Computed values

Formula; Case; Theory; Remark; Si 2p BE shift vs. the same atom without the defect [eV]
SiO₂-covered Si(111); "Si atom (bonded to 1 H at 1.47 Å and 3 O at 1.63 to 1.65 Å; 1.6 Å from the defect's centre; 2.6 Å into the amorphous SiO2 from the interface) at an O dangling bond (backed by one Si) (charge 0; spin moment 1 μB; 4.2 Å into the amorphous SiO2 from the interface) in a stack"; PBEsol ΔSCF on HSE06 geometries; "atoms' shifts narrowly missed their lab check; one small model of the interface; the mean of any spin-split line; atoms move off their sites; the defect has rebonded away from its first site; the frozen core made Si's shifts 12% too large in test molecules"; 1.28